formula; symmetry; system; method; remark; result
(111)-oriented L12 Fe3Ni surface; Pm-3m; film 8.0 angstroms in thickness; PBEsol; -; "mean distance to the nearest neighbour 2.452 Å; distance between the film's outermost nuclei 6.151 Å; shortest distance between two atoms 2.445 Å"
(11-20)-oriented Sn2GePb surface; P3m1; film 9.0 angstroms in thickness; PBEsol; -; "mean distance to the nearest neighbour 2.804 Å; distance between the film's outermost nuclei 6.495 Å; shortest distance between two atoms 2.692 Å"
HfSSe; Cm; 2D sheet, 1 layer thick; PBE+D3(BJ); -; "mean distance to the nearest neighbour 2.578 Å; height between the outermost atoms 3.221 Å; lattice constant a 3.671 Å; lattice constant b 19.04 Å"
PtSn4 intermetallic; Ccce; (001) face, film 9.6 angstroms in thickness; r2SCAN; -; "mean distance to the nearest neighbour 2.685 Å; distance between the film's outermost nuclei 8.324 Å; shortest distance between two atoms 2.639 Å"
MgCd3; Pm-3m; (111) surface, 5.1 Å film; PBE; -; "mean distance to the nearest neighbour 3.141 Å; distance between the film's outermost nuclei 2.796 Å; shortest distance between two atoms 3.137 Å"
scandium niobium indium carbide (ScNbInC); P63mc; (10-10) face, film 11.3 angstroms in thickness; PBE; -; "mean distance to the nearest neighbour 2.397 Å; distance between the film's outermost nuclei 10.39 Å; shortest distance between two atoms 2.078 Å"
magnesium zinc telluride (MgZnTe2); P3m1; (11-20) face, film 4.4 angstroms in thickness; PBEsol; -; "mean distance to the nearest neighbour 2.606 Å; distance between the film's outermost nuclei 2.873 Å; shortest distance between two atoms 2.562 Å"
(100)-oriented tetragonal SrHfO3 surface; I4/mcm; film 8.6 angstroms in thickness; PBEsol; -; "mean distance to the nearest neighbour 2.107 Å; distance between the film's outermost nuclei 7.620 Å; shortest distance between two atoms 1.930 Å"
(100)-oriented Cu2Sb-type MnAlGe surface; -; film 9.6 angstroms in thickness; PBEsol; -; "mean distance to the nearest neighbour 2.473 Å; distance between the film's outermost nuclei 7.991 Å; shortest distance between two atoms 2.429 Å"
tantalum niobium carbide (TaNbC2); R-3m; (11-20) face, film 7.9 angstroms in thickness; r2SCAN; -; "mean distance to the nearest neighbour 2.142 Å; distance between the film's outermost nuclei 6.305 Å; shortest distance between two atoms 2.073 Å"
MoCrAl intermetallic; I4mm; (110) face, film 8.8 angstroms in thickness; PBE; doubtful; "mean distance to the nearest neighbour 2.465 Å; distance between the film's outermost nuclei 6.882 Å; shortest distance between two atoms 2.377 Å"
vanadium niobium tantalum carbide (V2NbTa2C5); Immm; (010) face, film 6.6 angstroms in thickness; PBE; -; "mean distance to the nearest neighbour 2.105 Å; distance between the film's outermost nuclei 4.508 Å; shortest distance between two atoms 1.992 Å"
Cu2InAlO4; C2/m; (010) surface, 7.6 Å film; PBEsol; -; "mean distance to the nearest neighbour 1.865 Å; distance between the film's outermost nuclei 6.368 Å; shortest distance between two atoms 1.761 Å"
cobalt nickel silicide (CoNiSi4); R-3m; (10-10) face, film 6.5 angstroms in thickness; PBEsol; -; "mean distance to the nearest neighbour 2.270 Å; distance between the film's outermost nuclei 5.416 Å; shortest distance between two atoms 2.227 Å"
2H-WTe2; P63/mmc; 2D sheet, N = 2 layers; rev-vdW-DF2; -; "mean distance to the nearest neighbour 2.735 Å; height between the outermost atoms 10.69 Å; mean spacing of the layers 7.050 Å"
PtGe; -; (010) film, about 7 Å thick, with Zr for the outermost Pt; PBEsol; -; "mean distance to the nearest neighbour 2.613 Å; height between the outermost atoms 6.583 Å; distance from a replaced site to the nearest atom of the rest of the film 2.742 Å"
(100)-oriented Co2CSe surface; Pmn21; film 4.2 angstroms in thickness; PBE; -; "mean distance to the nearest neighbour 1.891 Å; distance between the film's outermost nuclei 3.540 Å; shortest distance between two atoms 1.454 Å"
In2PBi; R3m; (11-20) surface, 6.6 Å film; PBEsol; -; "mean distance to the nearest neighbour 2.634 Å; distance between the film's outermost nuclei 5.341 Å; shortest distance between two atoms 2.524 Å"
indium aluminum phosphide (InAlP2); P3m1; (11-20) face, film 6.0 angstroms in thickness; PBEsol; -; "mean distance to the nearest neighbour 2.388 Å; distance between the film's outermost nuclei 4.556 Å; shortest distance between two atoms 2.318 Å"
Cu3Al2; C2/m; (001) surface, 8.6 Å film; PBE; -; "mean distance to the nearest neighbour 2.503 Å; distance between the film's outermost nuclei 7.205 Å; shortest distance between two atoms 2.475 Å"
indium gallium aluminum arsenide (InGaAlAs3); P3m1; (11-20) face, film 6.2 angstroms in thickness; PBE; -; "mean distance to the nearest neighbour 2.507 Å; distance between the film's outermost nuclei 4.921 Å; shortest distance between two atoms 2.453 Å"
stishovite (SiO2); P42/mnm; (100) surface, 6.3 Å film; PBEsol; -; "mean distance to the nearest neighbour 1.737 Å; distance between the film's outermost nuclei 6.006 Å; shortest distance between two atoms 1.701 Å"
(111)-oriented L12 MnZn3 surface; -; film 4.4 angstroms in thickness; PBE; not the ground state; "mean distance to the nearest neighbour 2.598 Å; distance between the film's outermost nuclei 2.629 Å; shortest distance between two atoms 2.596 Å"
(11-20)-oriented CuPt-ordered In2SbAs surface; -; film 8.9 angstroms in thickness; PBEsol; -; "mean distance to the nearest neighbour 2.675 Å; distance between the film's outermost nuclei 7.668 Å; shortest distance between two atoms 2.623 Å"